initially clean Cu(111) with 1.5 O atoms added per nm², recoil ejection of Cu from the surface, single MD trajectory, 6.243 eV outward normal recoil of Cu (9 Cu-Cu, 1 Cu-O surface bonds, depth 1.09 Å below the top atom), cell area 0.66 nm², 0 K
functional: r²SCAN molecular dynamics
kinetic energy of the Cu along the normal (at 13.57 fs): 5.51 eV
kinetic energy of the Cu along the normal (at 24.73 fs): 4.95 eV
kinetic energy of the Cu along the normal (at 38.92 fs): 4.22 eV
kinetic energy of the Cu along the normal (at 54.69 fs): 3.27 eV
kinetic energy of the Cu along the normal (at 69.46 fs): 2.48 eV
kinetic energy of the Cu along the normal (at 90.45 fs): 1.63 eV